DFT results

r²SCAN run on Ti6PbC5 (P63/mmc), (0001) surface finished: workfunction = 4.73 eV
r2SCAN+rVV10 run on BaLa3Ga4 (P21/m), (001) surface finished: workfunction = 2.31 eV
r²SCAN run on bcc Ag(100) finished: workfunction = 4.02 eV [experiment: Ag (fcc, Fm-3m): work function = 4.64 eV (single crystal, (100) face)]
r2SCAN+rVV10 run on ruthenium gallium phosphide (Ru2GaP) (P21, No. 4), (100) surface finished: workfunction = 4.62 eV
r²SCAN run on iridium germanide (IrGe2) (I41/acd, No. 142), (110) surface finished: workfunction = 4.61 eV
r²SCAN run on intermetallic Au2Al3Pb(0001) (P-3m1, No. 164) finished: workfunction = 3.91 eV
r²SCAN run on CsPt4Si4 (I4/m), (310) surface finished: workfunction = 3.49 eV
r²SCAN run on intermetallic Sc2Co3Al9(10-1) (C2/c, No. 15), NSP calculation finished: workfunction = 3.87 eV
r²SCAN run on lanthanum platinum oxide (La2Pt2O7) (Fd-3m, No. 227), (211) surface finished: workfunction = 4.85 eV
r²SCAN run on intermetallic Y2NiRhBi2(112) (P-4m2, No. 115), NSP calculation finished: workfunction = 3.71 eV
r²SCAN run on intermetallic PtZn3(001) (Pmmn, No. 59) finished: workfunction = 4.34 eV
r²SCAN run on Ru4Pt2Ga7 (I4/mmm), (112) surface finished: workfunction = 4.80 eV